First-principles data

Calculations on TiCoCu₂ (space group #47) with WC yield an electronic density of states near the Fermi level (within about 0.2 eV) of 0.626 states/eV per atom, an average electron speed at the Fermi level of 3.135 10⁵ m/s, a spin polarisation near the Fermi level of -20.15 % and a maximum atom-resolved spin moment of 0.597 μ_B.
Calculations on NbRu₂Ag (space group #225) with LDA yield an electronic density of states near the Fermi level (within about 0.2 eV) of 1.182 states/eV per atom and an average electron speed at the Fermi level of 3.417 10⁵ m/s.
With LDA, we obtain for Pt2GeSi (space group P21/m) (+1% biaxial strain in the (001) plane, other dimensions held) an electronic density of states near the Fermi level (within about 0.2 eV) of 0.258 states/eV per atom.
With GGA-PBEsol, we obtain for RuAg (space group #65) an electronic density of states near the Fermi level (within about 0.2 eV) of 1.331 states/eV per atom, an average electron speed at the Fermi level of 3.593 10⁵ m/s and a maximum atom-resolved spin moment of 0.425 μ_B.
Calculations on AgCrSeTe (space group R3m) (+3% biaxial strain in the (0001) plane) with GGA-PBEsol yield an electronic density of states near the Fermi level (within about 0.2 eV) of 0.480 states/eV per atom, an average electron speed at the Fermi level of 3.280 10⁵ m/s, a spin polarisation near the Fermi level of 99.63 %, a maximum atom-resolved spin moment of 2.926 μ_B, a strain energy Es of 10.41 meV atom⁻¹ and a mean biaxial stress (tension positive) of 2.181 GPa.
With LDA, we obtain for Pd₂Cu₃ (space group #123) (shear strain of +3.38% between the [110] and [001] directions) (remark: doubtful) an electronic density of states near the Fermi level (within about 0.2 eV) of 0.403 states/eV per atom.
As measured, Ni3Fe (Cu3Au type, Pm-3m) has an ordered moment of 2.99 μB (for Fe, ordered state). With r²SCAN, we obtain for Ni₃Fe (space group #166) an electronic density of states near the Fermi level (within about 0.2 eV) of 0.921 states/eV per atom, an average electron speed at the Fermi level of 3.501 10⁵ m/s, a spin polarisation near the Fermi level of -69.71 % and a maximum atom-resolved spin moment of 2.797 μ_B.
Calculations on Ba₂ZrTaO₆ (space group #123) with r²SCAN yield an electronic density of states near the Fermi level (within about 0.2 eV) of 0.222 states/eV per atom.
With LAK, we obtain for LaScMn₂O₆ (space group #164) (in the unit cell of LuScMn₂O₆) an electronic density of states near the Fermi level (within about 0.2 eV) of 0.043 states/eV per atom, a spin polarisation near the Fermi level of 100 % and a maximum atom-resolved spin moment of 3.705 μ_B.
With SCAN, we obtain for BaSb₂ (space group #65) an electronic density of states near the Fermi level (within about 0.2 eV) of 0.504 states/eV per atom and an average electron speed at the Fermi level of 4.914 10⁵ m/s.
Calculations on NbN (space group Fm-3m) (at 3 GPa) with GGA-PBEsol yield an electronic density of states near the Fermi level (within about 0.2 eV) of 0.473 states/eV per atom and an average electron speed at the Fermi level of 8.523 10⁵ m/s.
Calculations on MoAg (space group #65) (+1% [001] uniaxial strain) with GGA-PBEsol yield an electronic density of states near the Fermi level (within about 0.2 eV) of 0.729 states/eV per atom.
Calculations on ScSbTe₃ (space group #71) with GGA-PBE yield an electronic density of states near the Fermi level (within about 0.2 eV) of 0.622 states/eV per atom.
With LDA, we obtain for Ni₂InSb (space group #4) (at a pressure of 8 GPa) an electronic density of states near the Fermi level (within about 0.2 eV) of 0.416 states/eV per atom.
Calculations on a sheet of MoReS4 (+0.5% uniaxial strain along a shortest lattice vector) with LDA yield an electronic density of states near the Fermi level (within about 0.2 eV) of 0.514 states/eV per atom.
With r2SCAN+D3(BJ), we obtain for VReS2Te2 (space group P-6m2) an electronic density of states near the Fermi level (within about 0.2 eV) of 0.334 states/eV per atom, a spin polarisation near the Fermi level of -16.45 % and a maximum atom-resolved spin moment of 1.050 μ_B.